Calculated properties

DFT (r2SCAN) gives CuAlSeS (Cc) a magnetic moment of 0.00 μB per atom.

r²SCAN+rVV10 gives La2PbSi2 (Cmmm) a magnetic moment of 0.00 μB per atom.

DFT (r2SCAN) predicts that Hf3Nb2Ga3 (P63/mcm) has a magnetic moment of 0.00 μB per atom.

DFT (r2SCAN) predicts that 6H-strontium manganite has a magnetic moment of 0.00 μB per atom.

r²SCAN+rVV10 predicts that Y3Si2 (P4/mbm) (remark: the magnetic order is undecided) has a magnetic moment of 0.14 μB per atom.

DFT (r2SCAN) gives Ca3Ir2Ge3 (Cmcm) a magnetic moment of 0.00 μB per atom.

DFT (r2SCAN) gives Cu2MgGeTe4 (I-42m) a magnetic moment of 0.00 μB per atom.

DFT (r2SCAN) gives FeCo5Ga2 (R-3m) a magnetic moment of 1.35 μB per atom.

DFT (r2SCAN) predicts that ScTaGe (I4/mmm) (remark: the magnetic order is undecided) has a magnetic moment of 0.00 μB per atom.

DFT (r2SCAN) predicts that Sc6C2O3 (C2/m) has a magnetic moment of 0.00 μB per atom.

DFT (r2SCAN) gives CuInCr4Te8 (F-43m) a magnetic moment of 0.85 μB per atom.

DFT (r2SCAN) predicts that Mg2OsH6 (Fm-3m) has a magnetic moment of 0.00 μB per atom.

DFT (r2SCAN) predicts that HfCu6Al6 (Immm) has a magnetic moment of 0.00 μB per atom.

DFT (r2SCAN) predicts that Li5Ni3N3 (P-62m) (remark: the magnetic order is undecided) has a magnetic moment of 0.03 μB per atom.

DFT (r2SCAN) predicts that Ti3CAs (Cmcm) has a magnetic moment of 0.00 μB per atom.

DFT (r2SCAN) predicts that RbNaZn3O4 (Cm) has a magnetic moment of 0.00 μB per atom.

r²SCAN+rVV10 gives AuAsS (P21/m) a magnetic moment of 0.00 μB per atom.

DFT (r2SCAN) gives LiCu3Ge (P21/m) a magnetic moment of 0.00 μB per atom.

DFT (r2SCAN) predicts that Mn2FeGa3 (Cmce) has a magnetic moment of 0.00 μB per atom.

DFT (r2SCAN) gives K5Sb2P2 (C2/m) a magnetic moment of 0.00 μB per atom.

DFT (r2SCAN) gives C14 MoFe2 a magnetic moment of 1.79 μB per atom.

DFT (r2SCAN) predicts that NaZr3N4 (Pm-3m) has a magnetic moment of 0.00 μB per atom.

hybrid DFT (HSE06) predicts that chalcopyrite copper gallium selenide has a magnetic moment of 0.00 μB per atom.

r²SCAN+rVV10 predicts that Bi4As2S3 (P-3m1) has a magnetic moment of 0.00 μB per atom.